Calculated properties

| Crystal | Symmetry | Method | Heat of formation [eV per atom] |
|---|---|---|---|
| Al6Ni2CaSr | Amm2 | DFT (PBEsol) | -0.35 |
| Si7Ge5 | Cm | r2SCAN meta-GGA | 0.43 |